Computed values

We ran the study of a defect (r²SCAN, against HSE06's band edges) on a hydrogen interstitial defect (H(i)) in Y3O4F (Cmc21) and found that its defect formation energy (DFE) with EF at the center of the band gap, under defect-favoring growth conditions is 0.42 eV.